DFT results

Compound	Symmetry	Case	Method	Surface energy [J/m2]
CaPd₂P₂(112) surface	I4/mmm, #139	P termination above CaPd₂	r²SCAN	0.85
BiCuOSe(101) surface	P4/nmm, #129	Bi termination above CuO	r²SCAN	0.49
LuTaO₄(112) surface	I4₁/a, #88	O termination above 2 O, O and Lu₂Ta₂	r²SCAN	1.36
Ba₂BiAlS₅(100) surface	Cmc2₁, #36	Ba₂BiAlS₅ termination above Ba₂BiAlS₅	r2SCAN+rVV10	0.77
BaPdSi2	Pmmn	(011) surface, ending in Ba over Si	r²SCAN	1.04
PtP₂O₇(111̄) surface	P2₁/c, #14	O termination above O (out of 3 O), O, P, PO₂, O, 2 O (out of 3 O) and O	r²SCAN	1.35
Tm2Cu2In	P4/mbm	(110) surface, ending in half a plane of In over Tm	r²SCAN	1.44
ordered CdGeAs₁.₅P₀.₅(100) surface	C2, #5	half a layer of As termination above CdGe	r2SCAN+rVV10	0.83
Ba₂Fe₂N₃(010) surface	Cmce, #64	half a layer of N termination above Ba	r²SCAN	0.85
Co2ZnGe	Fm-3m	(100) surface, ending in half a plane of ZnGe over 2 Co	r²SCAN	2.09
LaIrSiN(100) surface	P4/nmm, #129	LaIrSiN termination above LaIrSiN	r²SCAN	1.77
MgInGaTe4	I-4	(110) surface, ending in half a plane of MgGa over Te	r2SCAN+rVV10	0.67
inverse spinel Zn₂SnO₄(101) surface	Imma, #74	half a layer of Zn termination above Zn and 4 O	r²SCAN	1.18
Ba₈Bi₄OF₂(101) surface	I4/mmm, #139	half a layer of BaO termination above Ba	r2SCAN+rVV10	0.63
YPtAs(0001) surface	P6₃/mmc, #194	half a layer of Y termination above Pt	r²SCAN	1.47
Ca₄(CN₂)N₂(001) surface	Pnma, #62	Ca termination above N	r²SCAN	0.77
K₄(H₆TeO₆)(P₄O₁₂)·2H₂O(112̄) surface	C2/c, #15	H (out of H₂O₃) termination above O (out of K₂HO₂), O, H, K₂HO (out of K₂HO₂), KO₂P, HO₃ (out of H₂O₃) and P	r²SCAN	0.25
SrCrP₂O₇(011) surface	P2₁/c, #14	Sr termination above half a layer of O, Cr and O	r2SCAN+U	0.78
Au₂Ga₂Sn(101̄1) surface	P6₃/mmc, #194	Ga termination above GaSn	r²SCAN	0.84
SrCaZnAsP	Cmc21	(100) surface, ending in SrCaZnAsP over SrCaZnAsP	r²SCAN	1.04
Hf₃TaC₄(011̄2) surface	R3̄m, #166	half a layer of C termination above half a layer of Hf, half a layer of C and HfTa	r²SCAN	3.38
TlF(201) surface	Pbcm, #57	Tl termination above F	r2SCAN+rVV10	0.37
Ca₃AlN₃(001) surface	P2₁/c, #14	Ca termination above N	r²SCAN	1.09
Mg₃MoN₃(001) surface	Cmcm, #63	Mg₃MoN₃ termination above Mg₃MoN₃	r²SCAN	1.02